Calculated properties

[HSE06 hybrid DFT] Pt3Zn2, (0001) surface slab, t_film ≈ 11 Å, surface ∥ parent {111}_cubic, outermost Pt → Ni: work function φ = 4.36 eV
[MACE-MPA-0 (machine-learned potential)] ScNiAl (P-62m): Hill-averaged shear modulus G_H = 37.55 GPa, polycrystalline Young's modulus (Hill) = 100.1 GPa, single-crystal elastic constant C11 = 151.2 GPa, single-crystal elastic constant C12 = 60.55 GPa, single-crystal elastic constant C13 = 93.42 GPa, single-crystal elastic constant C33 = 105.2 GPa
[r2SCAN+rVV10] MnFe3Ni3 (R3m), Pt at the Ni position (site 1 of 3), x_Pt = 8.33%: electronic density of states near the Fermi level (within about 0.4 eV) = 0.825 states/eV per atom, electron spin polarization in an energy window around E_F = -60.11 %, net spin magnetization integrated over the cell = 55.71 Bohr magnetons, maximum atom-resolved spin moment = 3.371 Bohr magnetons
[r2SCAN+D3(BJ)-ATM] Ag8Cu (001) surface (P-1), thickness t = 6.1 Å (remark: doubtful: it includes the strain energy of another functional's geometry): surface formation energy = 1.31 J m⁻²
[MACE-MPA-0 (machine-learned potential)] Mg4Zr3TiO12 (P-1): Hill-averaged shear modulus G_H = 82.23 GPa, polycrystalline Young's modulus (Hill) = 211.6 GPa, highest Γ-point phonon frequency of the simulation cell = 725.7 cm⁻¹, polycrystalline Poisson's ratio ν (Hill average) = 0.287, polycrystalline longitudinal elastic wave velocity v_l = 7.876 km/s, polycrystalline transverse sound velocity = 4.305 km/s
[DFT (PBEsol)] V4Ni5 (I4/mmm): V/N = 11.4 Å³ per atom
[r2SCAN meta-GGA] Zr2PdNiCu2In2 (P-4m2), Co substituting for Cu (site 2 of 2), 1 in 8: lattice constant a = 4.518 Å, c = 6.443 Å, average nearest-neighbor distance at the 8-coordinate dopant site = 2.796 Å, relative change in volume per atom = -0.123 %
[HSE06 hybrid DFT] K3NbO2SeS (Cm): incompressibility = 15 GPa
[BLYP] Hf3Ir3Co3Al2In (Imm2) (remark: doubtful: it includes the strain energy of another functional's geometry): enthalpy of mixing ΔH_mix from the F-43m end members HfIrCoAl and HfIrCoIn = 1.779 meV per atom
[DFT (PBEsol)] HfPd4Zn5 (P4/mmm): incompressibility = 154 GPa
[HSE06 hybrid DFT] Ru3CoRh2Al6 (Cmmm), neutral Ru vacancy (site 1 of 2), 36 atoms/cell: electronic density of states near the Fermi level (within about 0.4 eV) = 0.237 states/eV per atom
[HSE06 hybrid DFT] La3Pt2Zn4 (C2/m): electronic density of states near the Fermi level (within about 0.4 eV) = 0.606 states/eV per atom
[MACE-MPA-0 (machine-learned potential)] CaMgIn (Pnma): V/N = 28.0 Å³ per atom
[r2SCAN meta-GGA] Cs2WSBr5 (I4mm), P substituting for S, 1 in 4: substitutional energy = 1.40 eV
[r2SCAN meta-GGA] CuCoNiS4 (Imma), neutral S vacancy (next to 2 Co, 1 Cu and 1 Ni), 28 atoms/cell: electronic density of states near the Fermi level (within about 0.4 eV) = 0.359 states/eV per atom
[HISS] Fe4ZnGa (C2/m), (110) surface, 3.5 Å film: calculated energy band gap = 0.00 eV
[HSE06 hybrid DFT] FrAgSnF6 (P312): lattice constant a = 6.168 Å, density ρ = 4.498 g/cm³, average nearest-neighbour interatomic distance = 2.162 Å, ⟨d_NN⟩ for F = 1.976 Å
[OFR2] LaAu6 (100) surface (C2/c), thickness t = 7.7 Å: calculated energy band gap = 0.00 eV
[MS-PBEl] YSc4Pd5 (P4/mmm): electronic density of states near the Fermi level (within about 0.4 eV) = 0.599 states/eV per atom
[HSE06 hybrid DFT] PdIn (P6/mmm), Tl at the In position (site 2 of 2), 1 in every 18 substituted (remark: doubtful: it includes the strain energy of another functional's geometry): substitutional energy = 0.67 eV
[DFT (PBEsol)] Zr2AgAl2 (100) surface (P4/mbm), thickness t = 6.6 Å: surface formation energy = 1.98 J m⁻²
[PET-OMat-S (machine-learned potential)] PtAuGa2 (P-3m1), neutral H interstitial, 36-site supercell, all Δμ = 0 relative to the elemental phases: formation energy E_f = 0.69 eV
[vdW-DF-cx] GeS2 (P4_2/nmc), vanadium at the Ge position, 1 in every 8 substituted: net spin magnetization integrated over the cell = 1 Bohr magnetons, maximum atom-resolved spin moment = 0.930 Bohr magnetons
[HSE06 hybrid DFT] In7As5Sb2 (Immm), neutral As interstitial, 28-site supercell, all Δμ = 0 relative to the elemental phases (remark: doubtful: it includes the strain energy of another functional's geometry): formation energy E_f = 0.17 eV